First-principles data

Task: estimate the HSE06 hybrid DFT result for Ta5NbAs2P4 (space group P1) (remark: doubtful: it includes the strain energy of another functional's geometry).
Answer: excess enthalpy over a mechanical mixture of Fdd2 Nb3AsP2 and Fdd2 Ta3AsP2 -1.011 meV per atom

Task: estimate the HSE06 hybrid DFT result for TaNb5As2P4 (space group No. 1) (remark: doubtful: it includes the strain energy of another functional's geometry).
Answer: excess enthalpy over a mechanical mixture of Fdd2 Nb3AsP2 and Fdd2 Ta3AsP2 -1.399 meV per atom